Computed values

formula  symmetry  case  functional  result
SrNbF6  Fm-3m  -  r²SCAN  formation energy -3.57 eV per atom
Ga2IrO6  Pnnm  -2% uniaxial strain along [100]  MACE-MPA-0 (machine-learned potential)  energy relative to the unstrained cell 0.542 meV/atom; uniaxial stress, positive in tension -0.785 GPa